Simulation summary

[PBEsol] tetragonal Cu2FePd (#99): average volume per atom = 12.2 A^3/atom
[r2SCAN] Pt6SnPb5 (R32) (remark: without LO-TO splitting): ω_max(Γ) = 167 cm-1
[PBEsol] NbP2 (C2/m), -1% biaxial strain in the (001) plane: lowest ω_opt(Γ) (< 0 if imaginary) = 167.6 cm-1
[TM] α-AlNaO2 (remark: doubtful: it includes the strain energy of another functional's geometry): heat of formation = -2.65 eV per atom [measured: AlNaO2 (Pna21): formation enthalpy -1133 kJ/mol (298 K)]
[r2SCAN] rhombohedral CHf2S (#160) (remark: doubtful): room-temperature resistivity = 36.1 micro-ohm cm
[PBEsol] Re2CoZn (P4mm): density of states within about 0.2 eV of the Fermi energy = 0.763 states/eV per atom, average vF = 2.884 10⁵ m/s, spin polarization P close to the Fermi level = -4.78 %, polycrystalline shear modulus in the Voigt-Reuss-Hill approximation = 88.17 GPa, E_VRH = 236.4 GPa, elastic stiffness c11 = 309.5 GPa
[PBEsol] Ga7P3As2Sb2 (R3m): average volume per atom = 23.1 A^3/atom
[PET-MAD-S 1.6 (machine-learned potential)] tetragonal C4GePb5 (#119) (remark: without LO-TO splitting): ω_max(Γ) = 482 cm-1
[PET-OMAD-S (machine-learned potential)] cubic CuHf2Ru (#225) (remark: without LO-TO splitting): ω_max(Γ) = 156 cm-1
[HSE06] Ti4ZnInC2 (P-6m2): bulk elastic modulus = 138 GPa
[PET-MAD-S 1.6 (machine-learned potential)] tetragonal AgF4Sr (#140): elastic stiffness c44 = 25.88 GPa, ν_VRH = 0.332, longitudinal wave velocity of the polycrystalline aggregate = 4.507 km/s, aggregate shear-wave velocity VS = 2.260 km/s, Debye characteristic temperature from elastic data = 303.4 K
[PET-OMat-S (machine-learned potential)] tetragonal CaCrMnP2 (#119), -3% biaxial strain in the (100) plane: lowest ω_opt(Γ) (< 0 if imaginary) = 195.0 cm-1